First-principles data

compound, space group, system, method, remark, result
Ba₂VS₄, "Pnma, #62", -, r2SCAN, -, formation energy per atom -1.90 eV per atom
Ti₂Zn₂Al, "P4/m, #83", (130) surface, r2SCAN, -, surface formation energy 1.72 J m⁻²
Cu₂ZrSe₃, "C2/m, #12", -, r2SCAN+rVV10, -, B_0 57 GPa
K₇Ca₈Bi₈CrCl₄₈, "P1, #1", -, HSEsol, -, ρ 2.96 g/cm3; decomposition energy (negative if stable) 30 meV/atom
Ta₄Ni₉Cu₃, "Pmm2, #25", "(100) surface, no spin", PBEsol, -, surface formation energy 2.46 J m⁻²
YFeSi₂, "P2₁/m, #11", -, r2SCAN, -, total magnetic moment per atom 0.00 μ_B/atom
rock-salt barium polonide, -, -, r2SCAN+rVV10, -, surface energy γ of the (111) face with its energetically favored termination 0.798 J m⁻²
DyBiSe₃, "Pnma, #62", -, HSE06, 4f levels left out, theoretical band-gap energy 1.78 eV
YTe3, Cmcm, -, HSE06, -, theoretical band-gap energy 0.00 eV
Mg8HgZn3Te12, P1, -, r2SCAN+rVV10, -, ρ 4.57 g/cm3; decomposition energy (negative if stable) 14 meV/atom; crystal binding energy relative to isolated atoms 2.92 eV per atom
Y₂Ir₃Al, "R3̄m, #166", -, r2SCAN, -, mean atomic volume 17.8 Å3/atom
CaRu2Al2B, P4/mmm, -, r2SCAN, -, B_0 130 GPa